CsGaTe2 (space group Ama2), +0.75% shear strain between [100] and [001] / MN12-SX / theoretical Eg^dir 2.016 eV
MgGe2O5 (space group Cmcm) / HSE06 hybrid DFT / theoretical Eg^dir 4.579 eV
C2H2N6O4 (space group P21/c, monoclinic), pressurized to 1.5 GPa / HSE06+D3(BJ) / theoretical Eg^dir 4.856 eV
Li2Ba2BiSb (space group Imma), +1% biaxial strain in the (001) plane / r2SCAN meta-GGA / theoretical Eg^dir 0.621 eV
SrBa3Ge2O6 (space group P-3m1, trigonal), +2% isotropic strain within the (10-10) plane / rev-vdW-DF2 / theoretical Eg^dir 2.210 eV
ZnCd3Se3Te (space group Pmm2, orthorhombic) / MN12-SX / theoretical Eg^dir 1.362 eV
layered perovskite Nb2Sr2O7 (space group Cmc21, orthorhombic), -1.6% uniaxial strain parallel to [001] / DFT (PBEsol) / theoretical Eg^dir 2.681 eV [measured: unstrained Nb2Sr2O7 (layered perovskite, Cmc21): band gap = 3.9 eV]
Sn2PbZnO6 (space group R3, rhombohedral) / revTPSS / theoretical Eg^dir 1.980 eV
InGa2BP4 (space group R3m) / HSE06 hybrid DFT / theoretical Eg^dir 0.814 eV
α-CO (space group P213, cubic), -3.6% uniaxial strain parallel to [001] / rev-vdW-DF2 / theoretical Eg^dir 5.751 eV
TaLaO4 (space group I41/a, tetragonal), pressurized to 10 GPa / r2SCAN+rVV10 / theoretical Eg^dir 5.226 eV
CuNCO (space group Cmcm, orthorhombic) / evGW0@r2SCAN (remark: doubtful: the step to a band edge, which was taken from another method's bands, may not hold here) / theoretical Eg^dir 3.710 eV